First-principles data

crystal & method & log10 of the rate constant of the forward reaction in s⁻¹ at 200 °C & log10 of the rate constant of the forward reaction in s⁻¹ at 300 °C & log10 of the rate constant of the forward reaction in s⁻¹ at 400 °C & log₁₀(k_−1/s⁻¹), reverse step, per site with θ = 1 for each reacting adsorbate, T = 300 °C \\
\hline
Ir(CH$_{2}$CHCH$_{2}$)(CH$_{2}$CHCH)* → Ir(CH$_{2}$CHCH$_{2}$)* + CH$_{2}$CHCH* on Ir(100) & harmonic transition-state theory on RPBE//rev-vdW-DF2 & 9.3 & 10.0 & 10.5 & 10.2 \\